| formula | space group | case | theory | remark | surface energy [J/m2] |
|---|---|---|---|---|---|
| YCo2In(0 0 1) | #51 | - | r2SCAN | - | 0.9 |
| TiTa8(1 0 1) | #139 | - | r2SCAN | - | 2.6 |
| K2TeI6(1 1 -1) | #14 | - | r²SCAN+rVV10 | - | 0.2 |
| VW3(1 1 0) | #225 | - | r2SCAN | - | 3.4 |
| Ni7Ge4(1 1 2) | #44 | spin polarisation off | r2SCAN | - | 1.4 |
| Heusler Ni2MnSb | Fm-3m | (211) surface | r2SCAN | - | 1.2 |
| Cd3Zn2TeSe4 | Imm2 | (152) surface | r²SCAN+rVV10 | - | 0.4 |
| Zr5Al3N(11-21) | #193 | - | r2SCAN | - | 1.9 |
| ZrMoN2(0 1 2) | #62 | - | r2SCAN | - | 2.2 |
| ScHfSi2(2 1 0) | #11 | - | r2SCAN | - | 1.4 |
| MnGa2 | P4/mmm | (001) surface | r2SCAN | - | 1.1 |
| orthorhombic Cu4SnS4(1 0 0) | - | - | r2SCAN | - | 0.2 |
| Fe6Zn(10-17) | #166 | - | r2SCAN | - | 2.3 |
| FeTiTe | F-43m | (111) surface, no spin | r2SCAN | may be polar | 1.7 |
| LiAu2Cd(1 0 1) | #119 | - | r2SCAN | - | 0.8 |
| Mn5ZnGa4 | P4/mmm | (105) surface | r2SCAN | - | 1.2 |
| ZnNi9O10(1 0 -3) | #2 | - | r2SCAN | - | 1.1 |
| β-Zn2V2O7(1 3 -1) | - | - | r2SCAN | perhaps lowered by a distortion | 0.6 |
| SrSiO3 | P-1 | (001) surface | r2SCAN | - | 0.5 |
| SrInI3 | Cmcm | (001) surface | r²SCAN+rVV10 | - | 0.2 |
| ZrInSn | I41/amd | (001) surface | r2SCAN | - | 0.8 |
| wolframite-type MgMoO4(0 1 0) | - | - | r2SCAN | - | 0.6 |
| PtC8S4F12(1 0 -2) | #14 | - | r²SCAN+D4 | - | 0.1 |
| La2RhGe3(30-31) | #191 | - | r2SCAN | - | 1.1 |